Calculated properties

formula & system & theory & remark & result \\
\hline
Si-Br bond scission by H$_3$PO$_4$ in the halogen-etched Si model cluster Si(SiH$_3$)$_3$-Br in water & 3 additional explicit water molecules, 1 M etchant, associative mechanism & r²SCAN-D4/SMD//B3LYP-D4 & this method missed its lab check; the change with temperature is unreliable & common logarithm of the transition-state theory (TST) rate per bond per second in 1 molar etchant at 80 °C 6.5; common logarithm of the transition-state theory (TST) rate per bond per second in 1 molar etchant at 160 °C 5.9 \\
aqueous oxidation of the Si-Sb bond of SiH2(OH)-SbH2 (a cluster model of antimony-doped silicon) by peracetic acid & stepwise oxidation mechanism, 3 additional explicit waters, etchant concentration 1 mol/L & ωB97M-V/C-PCM//B3LYP-D4 & this method missed its lab check; the change with temperature is unreliable & common logarithm of the transition-state theory (TST) rate per bond per second in 1 molar etchant at 80 °C -2.7 \\
the aqueous cleavage of the Si-C bond of Si(OH)3-CH3 (a cluster model of a low-k organosilicate) by OH⁻ & no further explicit waters, etchant at 1 mol/L, associative path & DLPNO-CCSD(T)/CBS//B3LYP-D4 plus ωB97M-V/SMD solvation & this method missed its lab check; the change with temperature is unreliable; B3LYP-D4 and ωB97M-V disagree, so the saddle may be misplaced; with so few waters the barrier may be far off & common logarithm of the transition-state theory (TST) rate per bond per second in 1 molar etchant at 80 °C -4.2 \\
the aqueous oxidation of the Si-H bond of Si(OH)3-H by H2O2 with NH3 & 3 further explicit waters, etchant at 1 mol/L, its parts already together, multistep oxidation & PBE0-D3(BJ)/SMD//B3LYP-D4 & this method missed its lab check; the change with temperature is unreliable & log10(k$_{Eyring}$/s⁻¹) per bond at 80 °C with 1 mol/L pre-associated etchant 1.2 \\
the aqueous cleavage of the Si-O bond of SiF3-OTi(OH)3 (a cluster model of a silicate of Ti) by HF with H3O⁺ & 3 further explicit waters, etchant at 1 mol/L, its parts already together, associative path & PBE0-D3(BJ)/SMD//B3LYP-D4 & this method missed its lab check; the change with temperature is unreliable; the metal has fewer neighbors than in many solids, so may react far more easily than its film; the metal may hold too few waters; forms with a further bridge, which can be much lower, were left out & log10(k$_{Eyring}$/s⁻¹) per bond at 80 °C with 1 mol/L pre-associated etchant 6.7 \\
Si-Si bond oxidation by peracetic acid in water (Si cluster model Si(OH)$_3$-SiF$_3$) & stepwise oxidation mechanism, 3 additional explicit waters, etchant concentration 1 mol/L & r²SCAN-D4/SMD//B3LYP-D4 & this method missed its lab check; the change with temperature is unreliable & common logarithm of the transition-state theory (TST) rate per bond per second in 1 molar etchant at 80 °C 9.4 \\
aqueous acid hydrolysis with H$_3$O⁺ of the Ti–O bond of TiF$_3$–OSi(OH)$_3$ (cluster model of Ti silicate) & hydrolytic pathway, 1 M etchant, 3 added explicit waters & r²SCAN-D4/SMD//B3LYP-D4 & this method missed its lab check; the change with temperature is unreliable; the metal has fewer neighbors than in many solids, so may react far more easily than its film; the metal may hold too few waters; ωB97M-V's barriers on metals are below measured ones; forms with a further bridge, which can be much lower, were left out & common logarithm of the transition-state theory (TST) rate per bond per second in 1 molar etchant at 80 °C 5.3; common logarithm of the transition-state theory (TST) rate per bond per second in 1 molar etchant at 160 °C 5.0 \\
aqueous oxidation of the Si-P bond of SiH2(OH)-PH2 (a cluster model of phosphorus-doped silicon) by H2O2 & stepwise oxidation mechanism, 3 additional explicit waters, etchant concentration 1 mol/L & r²SCAN-D4/SMD//B3LYP-D4 & this method missed its lab check; the change with temperature is unreliable & common logarithm of the transition-state theory (TST) rate per bond per second in 1 molar etchant at 80 °C 2.5 \\
O–O-preserving pathway for Hf–N cleavage by H$_2$O$_2$(aq) in a Hf(OH)$_3$-NHHf(OH)$_3$ cluster representing the oxidized surface of hafnium nitride & plus 3 explicit H2O, etchant conc. 1 M, route beginning with attachment of the incoming group to the metal & PBE0-D3(BJ)/SMD//B3LYP-D4 & this method missed its lab check; the metal has fewer neighbors than in many solids, so may react far more easily than its film; the metal may hold too few waters; ωB97M-V's barriers on metals are below measured ones; forms with a further bridge, which can be much lower, were left out & common logarithm of the transition-state theory (TST) rate per bond per second in 1 molar etchant at 25 °C 1.7 \\
Ge–O bond cleavage of the Ge(GeH$_3$)$_2$(OH)–OGeH$_3$ cluster (native GeOx model) by HF$_2$⁻ in water & 3 additional explicit water molecules, 1 M etchant, associative mechanism & ωB97M-V/C-PCM//B3LYP-D4 & this method missed its lab check; the change with temperature is unreliable & common logarithm of the transition-state theory (TST) rate per bond per second in 1 molar etchant at 80 °C 3.5 \\
the aqueous cleavage of the Si-O bond of Si(OH)2F-OSi(OH)3 (a cluster model of SiO2) by H3PO4 & 3 further explicit waters, etchant at 1 mol/L, associative path & ωB97M-V/C-PCM//B3LYP-D4 & this method missed its lab check & common logarithm of the transition-state theory (TST) rate per bond per second in 1 molar etchant at 25 °C 3.1 \\
the aqueous cleavage of the Hf-N bond of HfF3-NHHf(OH)3 (a cluster model of the oxidised surface of a nitride of Hf) by OH⁻ & 3 further explicit waters, etchant at 1 mol/L, hydrolysis & r²SCAN-D4/SMD//B3LYP-D4 & this method missed its lab check; the change with temperature is unreliable; the metal has fewer neighbors than in many solids, so may react far more easily than its film; the metal may hold too few waters; ωB97M-V's barriers on metals are below measured ones; forms with a further bridge, which can be much lower, were left out & common logarithm of the transition-state theory (TST) rate per bond per second in 1 molar etchant at 80 °C 1.1 \\
Si-O bond breaking by H$_3$PO$_4$(aq) in SiO$_2$ modeled as a Si(OH)$_3$-OSiH$_3$ cluster & 6 additional explicit water molecules, 1 M etchant, associative mechanism & ωB97M-V/C-PCM//B3LYP-D4 & this method missed its lab check; the change with temperature is unreliable & common logarithm of the transition-state theory (TST) rate per bond per second in 1 molar etchant at 80 °C 0.5; common logarithm of the transition-state theory (TST) rate per bond per second in 1 molar etchant at 160 °C 1.0 \\
the aqueous oxidation of the Si-Si bond of SiH2-Si on an edge of a ten-atom cage cut from silicon and capped with H, as on a (100) face (a cluster model of silicon) by ClO⁻ & 3 further explicit waters, etchant at 1 mol/L, multistep oxidation & LC-ωPBE-D3(BJ)/SMD//B3LYP-D4 & this method missed its lab check; the change with temperature is unreliable; only the oxidant's O transfer was searched, and its Cl transfer may be much faster & common logarithm of the transition-state theory (TST) rate per bond per second in 1 molar etchant at 80 °C -1.9 \\
In–O bond cleavage in the indium silicate cluster model In(OH)$_2$(H$_2$O)–OSi(OH)$_3$ by aqueous H$_2$O$_2$ with the reagent's O–O bond left intact & plus 3 explicit H2O, etchant conc. 1 M, route beginning with attachment of the incoming group to the metal & ωB97M-V/C-PCM//B3LYP-D4 & this method missed its lab check; the change with temperature is unreliable; a structure keeps a stray imaginary mode; the metal has fewer neighbors than in many solids, so may react far more easily than its film; the metal may hold too few waters; ωB97M-V's barriers on metals are below measured ones; forms with a further bridge, which can be much lower, were left out & common logarithm of the transition-state theory (TST) rate per bond per second in 1 molar etchant at 80 °C 6.0 \\
the aqueous cleavage of the Si-C bond of SiF3-C6H5 (a cluster model of a low-k film, as made or after a plasma) by acid hydrolysis with H3O⁺ & 3 further explicit waters, etchant at 1 mol/L, associative path & ωB97M-V/C-PCM//B3LYP-D4 & this method missed its lab check; the change with temperature is unreliable; probably too high, as the hydronium must stay beside the bond & common logarithm of the transition-state theory (TST) rate per bond per second in 1 molar etchant at 80 °C -12.4; common logarithm of the transition-state theory (TST) rate per bond per second in 1 molar etchant at 160 °C -9.7 \\